DFT results

An O atom (bonded to 2 In and 1 Zn at 1.87 to 2.11 Å) in a-InGaZnO (In:Ga:Zn = 2:1:2) (pristine, quenched model 1) was studied in HSE06 on r²SCAN geometries (remark: such values missed their lab check; a learned potential made the glass), where its C_Q(¹⁷O) equals 4.90 MHz.

An O atom (bonded to 2 In, 1 Ga and 1 Zn; to 1 In, 1 Ga and 1 Zn without the defect; 3.11 Å from the defect) at interstitial H (charge -1; as a hydroxyl; nearest metals Zn at 2.3 Å, Ga at 2.4 Å, Zn at 2.9 Å, In at 2.9 Å and Ga at 3.0 Å) in a-InGaZnO (In:Ga:Zn = 1:2:1) was studied in DFT (r2SCAN) (remark: such values missed their lab check; a learned potential made the glass; metals trap two of the electrons, and in HSE06 such forms are almost never as stable as charge +1; includes a lasting rearrangement of the glass), where its C_Q(¹⁷O) equals 3.96 MHz and its asymmetry parameter of the nuclear quadrupole interaction equals 0.46.